Calculated properties

crystal & symmetry & case & theory & result \\
\hline
CuAu-ordered Ga$_{2}$SbAs & #115 & periodic 1/1 multilayer & PET-OMAD-S (machine-learned potential) & Debye temperature from elastic constants 274.6 K \\
CsRbBr2 & P4/mmm & 4 + 4 superlattice & r²SCAN & density ρ 4.152 g/cm3; average nearest-neighbour interatomic distance 3.655 Å; a-axis length 4.224 Å; cell parameter along the c axis 33.91 Å; mean interatomic distance between cesium and its 8 nearest neighbouring atoms 3.706 Å; mean interatomic distance between rubidium and its 8 nearest neighbouring atoms 3.619 Å \\